DFT results

PBEsol gives Sc substituting for Ta in TaO2 [I41/a] (1 in 8) a DOS near E$_{F}$ (about ±0.4 eV) of 0.281 states/eV per atom.
MN15-L gives Pb substituting for In in Y3Rh2AgIn3 [P-62m] (16.7% Pb) a DOS near E$_{F}$ (about ±0.4 eV) of 0.560 states/eV per atom.
r2SCAN+SOC predicts that Ga substituting for Mo in gamma-MoC [P-6m2] (1 in 18) has a DOS near E$_{F}$ (about ±0.4 eV) of 0.281 states/eV per atom.
HSE06 gives body-centered cubic Nb a DOS near E$_{F}$ (about ±0.4 eV) of 1.232 states/eV per atom.
PBEsol gives a neutral vacancy on the Ca sublattice (VCa) in InZn$_{2}$Ca$_{2}$ [P4/mbm, No. 127] (simulation box of 30 atoms) a DOS near E$_{F}$ (about ±0.4 eV) of 0.574 states/eV per atom.
PBEsol gives V substituting for Mo (site 2 of 2) in K2Mo3As3 [P-6m2] (1 in 12) a DOS near E$_{F}$ (about ±0.4 eV) of 0.523 states/eV per atom.
BLYP gives IrTa [Pmma, No. 51] a DOS near E$_{F}$ (about ±0.4 eV) of 0.777 states/eV per atom.
r2SCAN predicts that a neutral vacancy on the Mo sublattice (VMo) in Chevrel-phase Mo$_{6}$NaSe$_{8}$ (simulation box of 30 atoms) has a DOS near E$_{F}$ (about ±0.4 eV) of 0.465 states/eV per atom.
r2SCAN+SOC predicts that a substitutional Hf impurity at the Ti site (HfTi) (6-fold site) in PdTi$_{5}$Sb$_{2}$ [C2/c, No. 15] (1 in every 20 substituted) has a DOS near E$_{F}$ (about ±0.4 eV) of 1.110 states/eV per atom.
HSE06+D3(BJ) predicts that WTaS$_{4}$ [Pmmn, No. 59] has a DOS near E$_{F}$ (about ±0.4 eV) of 0.284 states/eV per atom.
PBEsol predicts that YScHf2P4 [P2/m] has a DOS near E$_{F}$ (about ±0.4 eV) of 0.330 states/eV per atom.
BEEF-vdW predicts that a neutral vacancy on the Pb sublattice (VPb) in PbAgCs$_{2}$Cl$_{6}$ [I4/mmm, No. 139] (simulation box of 40 atoms) has a DOS near E$_{F}$ (about ±0.4 eV) of 0.192 states/eV per atom.